[transition-state theory on r2SCAN+rVV10] hydroxylated monoclinic ZrO2(-111), with 4.5 bridging OH per nm², H2 adsorbed on a full inhibitor layer of bis(dimethylamino)dimethylsilane (bound by SiMe2(NMe2)2 + H* → SiC4H12N* + C2H7N; 2.3 per nm²), 1.33 nm² cell, gas at 10 Pa (remark: this method missed its lab check on layers' densities and losses): log10 θ_mol,eq (fractional, non-reactive) at 250 °C = -8.9
[transition-state theory on ωB97M-V//r2SCAN+rVV10] amorphous SiO2 with 4.1 OH per 100 Å² of surface, MoO2Cl2 adsorbed on a full inhibitor layer of (3-aminopropyl)triethoxysilane (bound by APTES + H* → SiC7H18NO2* + C2H6O; 1.4 per nm²), cell footprint 1.45 nm², gas pressure set to 10 Pa (remark: not checked against measurements; one patch of a glass that a learned potential made; the slab has a lower form; with estimated vibrations): log10 θ_mol,eq (fractional, non-reactive) at 400 °C = -7.2
[transition-state theory on rev-vdW-DF2//r2SCAN+rVV10] pristine (100) surface of TiN, (benzene)(1,3-cyclohexadiene)ruthenium adsorbed on a full inhibitor layer of bis(dimethylamino)dimethylsilane (bound by SiMe2(NMe2)2 → SiC4H12N* + C2H6N*; 1.1 per nm²), less one molecule per cell,, cell footprint 1.78 nm², gas pressure set to 10 Pa (remark: not checked against measurements; with estimated vibrations): log10 θ_mol,eq (fractional, non-reactive) at 250 °C = -7.2
[transition-state theory on HSE06-D3(BJ)//r2SCAN+rVV10] amorphous Al2O3 with 7.2 OH per 100 Å² of surface, tetrakis(dimethylamido)hafnium adsorbed on a full inhibitor layer of butylphosphonic acid (bound by BuPO3H2 + OH* → PC4H10O3* + H2O; 5.4 per nm²), less one molecule per cell,, cell footprint 1.11 nm², gas pressure set to 10 Pa (remark: not checked against measurements; one patch of a glass that a learned potential made; the reference layer relaxed to a lower form; the slab has a lower form; with estimated vibrations): log10 θ_mol,eq (fractional, non-reactive) at 250 °C = -7.6
[transition-state theory on r2SCAN+rVV10] clean Mo(110), TiCl4 adsorbed, cell footprint 1.12 nm², gas pressure set to 10 Pa (remark: the adsorbed molecule has a nearly broken bond): log10 θ_mol,eq (fractional, non-reactive) at 250 °C = 0.0
[transition-state theory on optB88-vdW//r2SCAN+rVV10] amorphous HfO2 with 6.7 OH per 100 Å² of surface, (cyclopentadienyl)tris(dimethylamido)hafnium adsorbed on a full inhibitor layer of methanesulfonic acid (bound by MeSO3H + OH* → CH3SO3* + H2O; 4.2 per nm²), cell footprint 1.19 nm², gas pressure set to 10 Pa (remark: not checked against measurements; one patch of a glass that a learned potential made; with estimated vibrations): log10 θ_mol,eq (fractional, non-reactive) at 250 °C = -6.6
[transition-state theory on rev-vdW-DF2//r2SCAN+rVV10] amorphous TiO2 with 4.1 OH per nm², HfCl4 adsorbed on a full inhibitor layer of 3-hexyne (bound by hexyne + H* → C6H11*; 2.7 per nm²), less one molecule per cell,, 1.46 nm² cell, gas at 10 Pa (remark: not checked against measurements; one patch of a glass that a learned potential made; with estimated vibrations): log10 θ_mol,eq (fractional, non-reactive) at 250 °C = 0.0
[transition-state theory on HSE06-D3(BJ)//r2SCAN+rVV10] a-WO3 surface (4.1 OH nm⁻²) representing the native oxide of tungsten, tetrakis(dimethylamido)hafnium adsorbed, cell footprint 1.46 nm², gas pressure set to 10 Pa (remark: not checked against measurements; one patch of a glass that a learned potential made): log10 θ_mol,eq (fractional, non-reactive) at 250 °C = -3.0